a-InGaZnO4 at a low density of 5.53 g/cm³, O atom (neighbours Ga at 1.91 Å (which has 4 O), Zn at 1.98 Å (4 O), Zn at 2.12 Å (4 O), Zn at 2.13 Å (5 O); 2.46 Å from the defect) at an O vacancy (charge +2; the missing O was bonded to 1 In, 1 Ga and 2 Zn; nearest metals Zn at 1.5 Å, Ga at 2.3 Å, In at 2.4 Å, Ga at 3.2 Å and Zn at 3.3 Å) | LAK ΔSCF on r2SCAN geometries (remark: not checked against measurements; a learned potential made the glass; without the cell's charged background, about 0.2 eV higher per unit of positive charge) | O 1s core-level shift (CLS) from the mean O binding energy in the pristine film 0.33 eV
hydroxylated α-cristobalite SiO2(101) (single silanols, 4.9 OH/nm²), O atom (in C3H9O2Si; bonded to C and Si; accepting an H bond from O; one of 2 alike) of the adsorbed product of the step O-H* + SiMe(OMe)3 → O-SiMe(OMe)2* + MeOH, coverage 0.61 per nm² | HSE06 ΔSCF on r2SCAN+rVV10 geometries (remark: not checked against measurements; the product may have lower forms) | core-level O 1s binding-energy shift (relative to O bonded to C and Si in gaseous SiMe(OMe)3) 0.59 eV
amorphous Al2O3 on an amorphous InGaZn4O7 substrate, O atom (bonded to 1 H at 0.97 Å, 1 Al at 1.88 Å and 1 Zn at 1.92 Å; bonded to the added H; 0.3 Å into the amorphous Al2O3 from the interface) at an O vacancy with added 2 H (charge +4; 0.3 Å into the amorphous InGaZn4O7 from the interface) in a stack | PBEsol ΔSCF on HSE06 geometries (remark: atoms' shifts narrowly missed their lab check; one small model of the interface; includes a wider rearrangement of the stack; an unsure alignment; atoms move off their sites; the passivant doesn't stay bonded at the defect) | O 1s core-level shift with respect to the mean binding energy in the interior of a-Al2O3 without the defect 2.17 eV | initial-state component of the O 1s binding-energy shift, referenced to the average peak position inside the pristine a-Al2O3 2.23 eV | final-state contribution to the O 1s core-level shift relative to the mean line inside defect-free amorphous Al2O3 -0.06 eV
m-HfO2(010) sandwiched by Pt(111) electrodes, O atom (bonded to 4 Hf at 2.09 to 2.69 Å; 2.5 Å from the defect's centre; 4.3 Å into the monoclinic HfO2(010) from the electrode's outer plane) at interstitial F (1.9 Å into the monoclinic HfO2(010) from the electrode's outer plane) in a stack | PBEsol ΔSCF on r2SCAN geometries (remark: atoms' shifts narrowly missed their lab check; one small model of the interface; the shift's zero is unsure by a few tenths of an eV) | O 1s core-level binding-energy shift ΔEB from the mean peak position 3 to 5.5 Å from the metal in monoclinic HfO2(010) with the defect absent -0.05 eV | O 1s core-level shift in the initial-state approximation, referenced to the average over sites 3–5.5 Å from the metal in defect-free m-HfO2(010) -0.04 eV | final-state contribution to the O 1s core-level shift relative to the average line 3 to 5.5 Å from the metal in defect-free monoclinic HfO2(010) -0.01 eV
HfO2-on-SiO2 dielectric stack on the (110) surface of silicon, O atom (bonded to 1 H at 0.96 Å and 2 Hf at 2.00 to 2.33 Å; bonded to the added H; 2.9 Å into the amorphous HfO2 from the SiO2/HfO2 interface nearest the channel's lower face) at interstitial H (charge +1; 2.4 Å into the amorphous HfO2 from the SiO2/HfO2 interface nearest the channel's lower face) in a stack | r2SCAN ΔSCF on HSE06 geometries (remark: atoms' shifts narrowly missed their lab check; one small model of the interface; includes this model's interface dipole) | ΔEB(O 1s) relative to the average inside the defect-free amorphous SiO2 on the upper channel surface -0.29 eV
amorphous Al2O3 on an amorphous InGaZnO4 substrate, O atom (bonded to 1 H at 0.96 Å, 1 Zn at 2.20 Å and 1 In at 2.21 Å; bonded to the added H; 4.7 Å into the amorphous InGaZnO4 from the interface) at a Ga vacancy with added 2 H (charge -1; 2.3 Å into the amorphous InGaZnO4 from the interface) in a stack | r2SCAN ΔSCF on HSE06 geometries (remark: atoms' shifts narrowly missed their lab check; one small model of the interface; includes a wider rearrangement of the stack; an unsure alignment; the passivant doesn't stay bonded at the defect) | O 1s core-level shift with respect to the mean binding energy in the interior of a-InGaZnO4 without the defect 1.31 eV
amorphous InZnO_x (In/Zn = 1/5), O atom (neighbours Zn at 1.91 Å (which has 4 O), Zn at 1.93 Å (4 O), In at 2.02 Å (5 O)), defect-free, quenched sample 6 | LAK ΔSCF on r2SCAN geometries (remark: not checked against measurements; a learned potential made the glass) | O 1s core-level shift (CLS) from the mean O binding energy in the pristine film -0.56 eV
O(2×2)/Ru(0001) surface with hcp-site O at 1/4 ML coverage, O atom (bonded to C, and to Ru of the surface; accepting an H bond from O) of intact adsorbed 2,2,6,6-tetramethyl-3,5-heptanedione (enol), coverage 0.57 per nm² | r2SCAN ΔSCF on r2SCAN+rVV10 geometries (remark: not checked against measurements) | core-level O 1s binding-energy shift (relative to O bonded to C in gaseous Hthd, after adding the adsorbate-free surface's work function) -0.47 eV | initial-state part of the O 1s shift (relative to O bonded to C in gaseous Hthd, after adding the adsorbate-free surface's work function) 1.80 eV | final-state (screening) part of the O 1s shift (relative to O bonded to C in gaseous Hthd, after adding the adsorbate-free surface's work function) -2.27 eV
fluorinated monoclinic HfO2(-111), with 18.3 F per nm², O atom (bonded to C, and to Hf of the surface) of intact adsorbed CoCp(CO)2, coverage 0.76 per nm² | r2SCAN ΔSCF on r2SCAN+rVV10 geometries (remark: not checked against measurements; the surface is metastable, as it has a lower form; a bond of the surface opens) | core-level O 1s binding-energy shift (relative to O bonded to C in gaseous CoCp(CO)2) 0.58 eV | initial-state part of the O 1s shift (relative to O bonded to C in gaseous CoCp(CO)2) 1.74 eV | final-state (screening) part of the O 1s shift (relative to O bonded to C in gaseous CoCp(CO)2) -1.16 eV
amorphous GaZnO_x (Ga/Zn = 2/1), O atom (of a hydroxyl; neighbours Ga at 1.94 Å (which has 3 O), Zn at 2.10 Å (4 O), Zn at 2.12 Å (4 O); H at 0.971 Å; 0.97 Å from the defect) at interstitial H (charge -1; as a hydroxyl; nearest metals Ga at 2.4 Å, Zn at 2.5 Å, Ga at 2.7 Å, Zn at 2.8 Å and Ga at 2.9 Å) | r2SCAN ΔSCF (remark: a learned potential made the glass; metals trap two of the electrons; includes a lasting rearrangement of the glass; without the cell's charged background, about 0.2 eV higher per unit of positive charge) | O 1s core-level shift (CLS) from the mean O binding energy in the pristine film 1.27 eV
amorphous In-Ga-Zn oxide (In:Ga:Zn = 1:2:1), O atom (neighbours Ga at 1.77 Å (which has 3 O), Zn at 1.98 Å (4 O), In at 2.10 Å (5 O); 3.03 Å from the defect) at an O vacancy (charge 0; the missing O was bonded to 1 In and 2 Ga; nearest metals Ga at 1.6 Å, In at 1.9 Å, Ga at 2.4 Å, Zn at 2.8 Å and In at 3.6 Å) | r2SCAN ΔSCF (remark: not checked against measurements; a learned potential made the glass) | O 1s core-level shift (CLS) from the mean O binding energy in the pristine film 0.09 eV
W(001)/orthorhombic Hf0.5Zr0.5O2/W(001) stack with 6.0 extra O atoms per nm², O atom (bonded to 3 W at 2.08 to 2.29 Å and 1 Zr at 2.22 Å; 1.4 Å from the defect's centre; 0.3 Å outside the electrode's outer plane that the polarization points towards) at a W vacancy (in the electrode's outer plane that the polarization points towards) in a stack | r2SCAN ΔSCF (remark: atoms' shifts narrowly missed their lab check; one small model of the interface; the stack has a lower, rebuilt form; includes a wider rearrangement of the stack; atoms move off their sites) | ΔBE (O 1s, same atom, with defect minus without) -0.62 eV
m-HfO2(001) on a-SiO2, O atom (bonded to 1 Si at 1.59 Å and 1 Hf at 1.98 Å with an angle of 144°; 4.5 Å from the defect's centre; 1.3 Å into the amorphous SiO2 from the interface) at an O vacancy (charge 0; 0.6 Å into the amorphous SiO2 from the interface) in a stack | r2SCAN ΔSCF on HSE06 geometries (remark: atoms' shifts narrowly missed their lab check; one small model of the interface) | ΔBE (O 1s, same atom, with defect minus without) -0.05 eV
monoclinic ZrO2 (P21/c), Al on Zr's site next to Al on Zr's site, charge 0, atom: O with 1 O at 1.48 Å, 1 Al at 1.87 Å and 1 Zr at 2.38 Å, 1.9 Å from the defect | r2SCAN ΔSCF (remark: such values missed their lab check) | ΔEB(O 1s) relative to the same site in the perfect lattice 2.05 eV | O 1s XPS chemical shift vs. the mean of all oxygen sites in the defect-free crystal 2.27 eV | initial-state contribution to the O 1s core-level shift relative to the same site in the perfect crystal 1.74 eV | ΔEB(O 1s) due to final-state effects (vs. the same site in the pristine host) 0.31 eV
SiO2 on the polar faces of 4H-SiC, O atom (bonded to 3 Si at 1.82 to 1.90 Å; 2.6 Å from the defect's centre; 0.4 Å into the 4H-SiC from the interface at the C face (000-1) of 4H-SiC) at a Si vacancy (charge +2; 1.4 Å into the 4H-SiC from the interface at the C face (000-1) of 4H-SiC) in a stack | r2SCAN ΔSCF on HSE06 geometries (remark: atoms' shifts narrowly missed their lab check; one small model of the interface; atoms move off their sites) | ΔBE (O 1s, same atom, with defect minus without) 2.39 eV
amorphous HfO2 on an amorphous InGaZnO4 substrate, O atom (bonded to 3 Hf at 2.06 to 2.56 Å and 1 Zn at 2.13 Å; 2.2 Å from the defect's centre; 1.6 Å into the amorphous HfO2 from the interface) at an O vacancy (charge +2; 3.3 Å into the amorphous HfO2 from the interface) in a stack | r2SCAN ΔSCF on HSE06 geometries (remark: atoms' shifts narrowly missed their lab check; one small model of the interface) | ΔBE (O 1s, same atom, with defect minus without) 0.53 eV
hydroxylated hexagonal La2O3(0001) surface at a coverage of 10.0 OH nm⁻², surface O atom (bonded to O and 3 La; 2.7 Å below the adsorbate-free surface's top heavy atom) beside reacted XeF2 (split into Xe (with no bond to the surface) and 2 × F (on La)), coverage 0.83 per nm² | PBEsol ΔSCF on r2SCAN+rVV10 geometries (remark: its lab check passed, but had no case like this; one of several forms of this termination; the surface is metastable, as it has a lower form; the substrate's O line converged slowly; other products may be lower; a little less sure, as it converged slowly) | binding energy offset of the oxygen 1s photoemission peak from the substrate's own peak 2.85 eV
single-layer WS2 with an amorphous HfO2 overlayer, O atom (bonded to 3 Hf at 2.02 to 2.07 Å; 5.0 Å from the defect's centre; 4.8 Å into the amorphous HfO2 from the other interface) at an O vacancy (charge 0; 4.2 Å into the amorphous HfO2 from the interface) in a stack | HSE06 ΔSCF on HSE06+D3(BJ) geometries (remark: atoms' shifts narrowly missed their lab check; one small model of the interface) | ΔBE (O 1s, same atom, with defect minus without) 0.02 eV
amorphous Si2N2O with 1.7 NH2, 3.4 OH and 3.4 NH per nm², O atom (in HO2; bonded to H and O; accepting an H bond from O, donating an H bond to N) of the adsorbed product of the step NH2* + H2O2 → OOH* + NH3, coverage 0.85 per nm² | HSE06 ΔSCF on r2SCAN+rVV10 geometries (remark: not checked against measurements; one small patch, and a learned potential made the glass; the surface is metastable, as it has a lower form; the product may have lower forms; less sure, as electrons probably drifted into a level that the hole pulls down) | O 1s core-level shift with respect to O bound to H and another O in gaseous H2O2 -2.16 eV
a-In–Ga–Zn–O with cation ratio In:Ga:Zn = 3:1:1, O atom (neighbours In at 2.09 Å (which has 6 O), In at 2.12 Å (5 O), In at 2.23 Å (5 O), In at 2.53 Å (5 O); 2.55 Å from the defect) at interstitial H (charge -1; as H on metal; nearest metals In at 1.8 Å, In at 2.0 Å, Ga at 3.2 Å, Zn at 3.3 Å and Ga at 3.5 Å) | r2SCAN ΔSCF (remark: not checked against measurements; a learned potential made the glass; usually not the lowest form at this charge; without the cell's charged background, about 0.2 eV higher per unit of positive charge) | O 1s core-level shift (CLS) from the mean O binding energy in the pristine film -0.64 eV
amorphous InZnO_x (In/Zn = 1/2), O atom (neighbours Zn at 1.94 Å (which has 4 O), Zn at 1.95 Å (4 O), Zn at 2.06 Å (4 O), In at 2.07 Å (5 O)), defect-free, quenched sample 6 | r2SCAN ΔSCF (remark: not checked against measurements; a learned potential made the glass) | O 1s core-level shift (CLS) from the mean O binding energy in the pristine film 0.17 eV
amorphous InGaO_x (In/Ga = 2/1), O atom (neighbours Ga at 1.82 Å (which has 4 O), Ga at 1.94 Å (5 O), In at 2.16 Å (6 O)), defect-free, quenched sample 5 | r2SCAN ΔSCF (remark: not checked against measurements; a learned potential made the glass) | O 1s core-level shift (CLS) from the mean O binding energy in the pristine film -0.28 eV
Si(111), with one CH3 on each top Si atom, O atom (in N2O; bonded to N, and to Si of the surface) of reacted N2O (turned into CH3N2O (with CH3 from the slab, on Si)), coverage 0.87 per nm² | r2SCAN ΔSCF on r2SCAN+rVV10 geometries (remark: not checked against measurements; other products may be lower) | O 1s XPS chemical shift referenced to the O atom bonded to N in the free N2O molecule -5.72 eV | initial-state contribution to the oxygen 1s chemical shift from oxygen bonded to nitrogen in N2O vapour -2.07 eV | O 1s BE shift due to final-state effects, referenced to O bound to N in N2O vapor -3.65 eV
hydroxylated β-Ga2O3(010), with 5.8 terminal OH and 5.8 bridging OH per nm², O atom (in CH3O; bonded to C, and to Ga of the surface; accepting an H bond from O) of the adsorbed product of the step OH* + MeOH → OMe* + H2O, coverage 0.73 per nm² | HSE06 ΔSCF on r2SCAN+rVV10 geometries (remark: not checked against measurements; the product may have lower forms) | O 1s XPS chemical shift referenced to gaseous methanol (O bonded to H and C) -2.91 eV
amorphous Al2O3 on an amorphous InGa3Zn2O8 substrate, O atom (bonded to 1 O at 1.47 Å, 1 Al at 1.86 Å and 1 Ga at 1.97 Å; bonded to the added O; 0.8 Å into the amorphous InGa3Zn2O8 from the interface) at interstitial O (charge 0; 0.9 Å into the amorphous InGa3Zn2O8 from the interface) in a stack | HSE06 ΔSCF (remark: atoms' shifts narrowly missed their lab check; one small model of the interface) | O 1s core-level shift with respect to the mean binding energy in the interior of a-InGa3Zn2O8 without the defect 1.99 eV
amorphous In-Zn oxide (In:Zn = 5:1), O atom (neighbours In at 2.08 Å (which has 6 O), In at 2.17 Å (6 O), In at 2.28 Å (5 O), In at 2.29 Å (6 O)), defect-free, quenched sample 7 | LAK ΔSCF on r2SCAN geometries (remark: not checked against measurements; a learned potential made the glass) | O 1s core-level shift (CLS) from the mean O binding energy in the pristine film 0.14 eV
amorphous HfO2 on an amorphous Al2O3 substrate, O atom (bonded to 3 Al at 1.74 to 2.01 Å; 4.7 Å from the defect's centre; 2.5 Å into the amorphous Al2O3 from the interface) at an O vacancy (charge 0; 0.1 Å into the amorphous Al2O3 from the interface) in a stack | HSE06 ΔSCF (remark: atoms' shifts narrowly missed their lab check; one small model of the interface; a lower structure may be missing) | O 1s core-level shift with respect to the mean binding energy in the interior of a-Al2O3 without the defect -0.49 eV
a-In–Ga–Zn–O with cation ratio In:Ga:Zn = 2:1:3, O atom (neighbours Ga at 1.95 Å (which has 5 O), Zn at 2.11 Å (3 O), In at 2.34 Å (5 O), In at 2.36 Å (6 O), In at 2.46 Å (5 O); 2.1 Å from the defect) at an O vacancy (charge 0; the missing O was bonded to 2 In and 1 Zn; nearest metals Zn at 1.3 Å, In at 2.1 Å, In at 2.2 Å, Ga at 2.9 Å and Ga at 3.0 Å) | r2SCAN ΔSCF (remark: not checked against measurements; a learned potential made the glass) | O 1s core-level shift (CLS) from the mean O binding energy in the pristine film 0.12 eV
amorphous HfO2 on amorphous In3GaZn2O8, O atom (bonded to 1 H at 1.01 Å, 1 Zn at 1.99 Å and 2 In at 2.21 to 2.29 Å; bonded to the added H; 4.0 Å into the amorphous In3GaZn2O8 from the interface) at interstitial H (charge +1; 3.2 Å into the amorphous In3GaZn2O8 from the interface) in a stack | PBEsol ΔSCF on HSE06 geometries (remark: atoms' shifts narrowly missed their lab check; one small model of the interface) | O 1s core-level shift with respect to the mean binding energy in the interior of a-In3GaZn2O8 without the defect 1.14 eV | initial-state component of the O 1s binding-energy shift, referenced to the average peak position inside the pristine a-In3GaZn2O8 0.70 eV | final-state contribution to the O 1s core-level shift relative to the mean line inside defect-free amorphous In3GaZn2O8 0.44 eV
Cl-terminated Si0.5Ge0.5(100)-(2×1) (one Cl per dimer atom), O atom (bonded to Si and Ge of the surface) of reacted O3 (split into 2 × O (on Si) and O (on Ge and Si)), coverage 0.82 per nm² | PBEsol ΔSCF on r2SCAN+rVV10 geometries (remark: not checked against measurements; one random arrangement of the alloy; other products may be lower) | O 1s core-level shift (CLS) from O bonded to O in the free O3 molecule -5.18 eV
amorphous Ga-Zn oxide (Ga:Zn = 1:1), O atom (neighbours Ga at 1.82 Å (which has 4 O), Ga at 1.86 Å (4 O), Zn at 1.93 Å (3 O); 2.8 Å from the defect) at an O vacancy holding one H (charge +1; as H on metal; the missing O was bonded to 2 Ga and 1 Zn; nearest metals Ga at 1.8 Å, Zn at 2.0 Å, Ga at 3.1 Å, Ga at 3.5 Å and Zn at 3.6 Å) | r2SCAN ΔSCF (remark: not checked against measurements; a learned potential made the glass; without the cell's charged background, about 0.2 eV higher per unit of positive charge) | O 1s core-level shift (CLS) from the mean O binding energy in the pristine film 0.42 eV
amorphous In2O3, O atom (of a hydroxyl; neighbours In at 2.23 Å (which has 5 O), In at 2.31 Å (5 O), In at 2.38 Å (5 O); H at 0.980 Å; 0.98 Å from the defect) at interstitial H (charge +1; as a hydroxyl; nearest metals In at 2.6 Å, In at 2.7 Å, In at 2.8 Å, In at 2.9 Å and In at 2.9 Å) | r2SCAN ΔSCF (remark: a learned potential made the glass; without the cell's charged background, about 0.2 eV higher per unit of positive charge) | O 1s core-level shift (CLS) from the mean O binding energy in the pristine film 1.59 eV